Calculated properties

Q: What does DFT-r2SCAN give for Na2PbMgF6 [No. 146]?
A: The average QTAIM atomic volume of Na is 8.2 Å3, the average QTAIM atomic volume of Pb is 22.0 Å3, the average QTAIM atomic volume of Mg is 4.6 Å3 and the average QTAIM atomic volume of F is 16.2 Å3.

Task: estimate the DFT-r2SCAN result for Ca4PdPt2Ag [No. 166].
Answer: average QTAIM atomic volume of Ca 13.3 Å3, average QTAIM atomic volume of Pd 28.1 Å3, average QTAIM atomic volume of Pt 33.1 Å3 and average QTAIM atomic volume of Ag 27.1 Å3

Task: estimate the r²SCAN+rVV10 result for C4HN5 [P21/c].
Answer: average QTAIM atomic volume of C 9.0 Å3, average QTAIM atomic volume of H 2.2 Å3 and average QTAIM atomic volume of N 16.3 Å3

Q: What does DFT-r2SCAN give for Na2CdTiF8 [No. 65]?
A: The average QTAIM atomic volume of Na is 8.1 Å3, the average QTAIM atomic volume of Cd is 16.2 Å3, the average QTAIM atomic volume of Ti is 6.5 Å3 and the average QTAIM atomic volume of F is 16.2 Å3.

Task: estimate the r²SCAN+rVV10 result for RbHgAuSe2 [No. 13].
Answer: average QTAIM atomic volume of Rb 29.0 Å3, average QTAIM atomic volume of Hg 24.3 Å3, average QTAIM atomic volume of Au 29.9 Å3 and average QTAIM atomic volume of Se 33.1 Å3

Q: What does r²SCAN+U give for BaMnSi3O9 [No. 188]?
A: The average QTAIM atomic volume of Ba is 25.6 Å3, the average QTAIM atomic volume of Mn is 6.4 Å3, the average QTAIM atomic volume of Si is 2.8 Å3 and the average QTAIM atomic volume of O is 15.3 Å3.

Task: estimate the DFT-r2SCAN result for CrRh6Ga [No. 123].
Answer: average QTAIM atomic volume of Cr 9.4 Å3, average QTAIM atomic volume of Rh 14.7 Å3 and average QTAIM atomic volume of Ga 11.0 Å3

Q: What does DFT-r2SCAN give for BaPrSn2S6 [No. 26]?
A: The average QTAIM atomic volume of Ba is 25.7 Å3, the average QTAIM atomic volume of Pr is 19.4 Å3, the average QTAIM atomic volume of Sn is 17.7 Å3 and the average QTAIM atomic volume of S is 27.6 Å3.